First-principles data

- InGaZnO4 in a low-density amorphous state at 4.75 g/cm³, O atom (bonded to 1 In, 1 Ga and 1 Zn at 1.81 to 2.13 Å), melt-quench model no. 1, without defects: r²SCAN with semicore states (remark: such values missed their lab check; a learned potential made the glass) ¹⁷O quadrupolar coupling constant C_Q 5.54 MHz